Simulation summary

Task: estimate the DFT-r2SCAN result for the Pt3InN (210) surface (Pm-3m).
Answer: surface energy per unit area 0.15 J/m^2

Q: What does DFT-r2SCAN give for KNaCa2Gd4Al2Ti2O16 (Cmm2)?
A: The cell volume per atom is 12.3 Å3/atom.

Task: estimate the r2SCAN+rVV10 result for HgZn3Te4 (Pmn2_1).
Answer: crystal density 6.36 g cm⁻³, ΔE vs. competing phases 9 meV per atom and cohesive energy 2.41 eV/atom

Task: estimate the DFT-r2SCAN result for a neutral Ni vacancy in TiNi2Pt (Cmcm) (Ni-rich).
Answer: E_form 1.62 eV

Task: estimate the r2SCAN+rVV10 result for the (102) surface of Li3IrPd4Cd4In4 (P4/mmm).
Answer: surface energy per unit area 1.20 J/m^2

Q: What does DFT-r2SCAN give for Sr8Sn2Se3S (C2/m)?
A: The cell volume per atom is 35.6 Å3/atom.

Task: estimate the DFT-r2SCAN result for a neutral nickel vacancy defect in Hf2Ni3Si4 (Cmce).
Answer: net magnetic moment of the vacancy supercell relative to the pristine supercell 0.00 μB

Q: What does G₀W₀@r2SCAN give for Ga2SeS (P6_3mc) (start: r²SCAN)?
A: The minimum direct band gap Eg (G0W0 on r2SCAN) is 2.59 eV and the r2SCAN-based G0W0 direct–fundamental gap difference is 0.04 eV.